{"formula": "Pt2Rh4Sc2B", "sg": "I4/mmm, tetragonal", "xc": "r2SCAN+SOC", "remark": "doubtful: it includes the strain energy of another functional's geometry", "E_form [eV/atom]": -0.93}
{"formula": "La4Se7S", "sg": "P1, triclinic", "xc": "HSE06", "E_form [eV/atom]": -1.99}
{"formula": "Ag2KRbTe2", "sg": "P-3m1, trigonal", "xc": "HSE06", "E_form [eV/atom]": -0.77}
{"formula": "Ni3C (nickel carbide)", "sg": "P6_322, hexagonal", "expt.": "Ni3C (R-3c): formation enthalpy = 38 kJ/mol, or 0.0985 eV/atom (298 K)", "xc": "PBEsol", "E_form [eV/atom]": 0.01}
{"formula": "VAg3Te4", "sg": "P-43m, cubic", "xc": "AM05", "E_form [eV/atom]": -0.11}
{"formula": "WTi2Si2", "sg": "P4/mbm, tetragonal", "xc": "r2SCAN", "E_form [eV/atom]": -0.71}
{"formula": "CsRbAg6Se4", "sg": "Cm", "xc": "PET-OMat-S (machine-learned potential)", "E_form [eV/atom]": -0.43}
{"formula": "Cu2MgGeO4", "sg": "I-4, tetragonal", "xc": "rSCAN", "remark": "doubtful: it includes the strain energy of another functional's geometry", "E_form [eV/atom]": -1.52}
{"formula": "AlFe5V4", "sg": "P4/mmm, tetragonal", "xc": "PBEsol", "E_form [eV/atom]": -0.27}
{"formula": "Si3C2", "sg": "Imm2, orthorhombic", "xc": "LDA", "E_form [eV/atom]": -0.02}
{"formula": "Ta4C2Se3S", "sg": "Pm, monoclinic", "xc": "r2SCAN", "remark": "doubtful: it includes the strain energy of another functional's geometry", "E_form [eV/atom]": -0.96}
{"formula": "Ga8Rh5IrLa4Mg2", "sg": "Fmm2, orthorhombic", "xc": "PET-OMAD-S (machine-learned potential)", "remark": "doubtful: it relaxed to a cell whose proportions differ from the given one's by over 8%", "E_form [eV/atom]": -0.67}
{"formula": "ZrMg2O4", "sg": "C2/m, monoclinic", "xc": "MACE-MPA-0 (machine-learned potential)", "E_form [eV/atom]": -3.07}
{"formula": "NbTi2Ge", "sg": "P2_1/m, monoclinic", "xc": "PBEsol", "E_form [eV/atom]": -0.41}
{"formula": "CdZnSb2Te4Cl2", "sg": "C2/m, monoclinic", "xc": "PET-MAD-S 1.6 (machine-learned potential)", "E_form [eV/atom]": -0.49}
{"formula": "CuS2", "sg": "R-3m", "xc": "vdW-DF-C09", "remark": "doubtful: it includes the strain energy of another functional's geometry", "E_form [eV/atom]": -0.28}
{"formula": "Al2Mg6Ba", "sg": "P4/mmm, tetragonal", "xc": "r2SCAN+SOC", "remark": "doubtful: it includes the strain energy of another functional's geometry", "E_form [eV/atom]": -0.09}
{"formula": "NbW3Ni4Ge4", "sg": "Pm", "xc": "LDA", "remark": "doubtful: it includes the strain energy of another functional's geometry", "E_form [eV/atom]": -0.22}
{"formula": "Au3AgY6La2", "sg": "I4mm, tetragonal", "xc": "PBEsol", "E_form [eV/atom]": -0.48}
{"formula": "Al3Ga2SbP4", "sg": "Cm, monoclinic", "xc": "PBEsol", "E_form [eV/atom]": -0.41}
{"formula": "TaW2S6", "sg": "Cm", "case": "sheet, 1 layer", "xc": "HSE06+D3(BJ)", "remark": "doubtful: it includes the strain energy of another functional's geometry", "E_form [eV/atom]": -0.93}
{"formula": "Ga2In2Ti2Ca", "sg": "Imm2, orthorhombic", "xc": "PBEsol", "E_form [eV/atom]": -0.36}
{"formula": "CuNi2W", "sg": "P4/mmm, tetragonal", "xc": "LDA", "E_form [eV/atom]": -0.02}
{"formula": "W13Ta3", "sg": "Amm2, orthorhombic", "xc": "r2SCAN", "E_form [eV/atom]": -0.07}